First-principles data

## amorphous InGaZnO4, In atom (bonded to 5 O and 1 H; to 5 O without the defect; 2.08 Å from the defect) at interstitial H (charge -1; as H on metal; nearest metals Zn at 1.8 Å, Ga at 1.8 Å, In at 2.1 Å, In at 2.7 Å and Zn at 3.1 Å)
LAK on r2SCAN geometries results
remark: such values missed their lab check, which had only other elements; a learned potential made the glass; usually not the lowest form at this charge
¹¹⁵In quadrupolar coupling constant C_Q: 268 MHz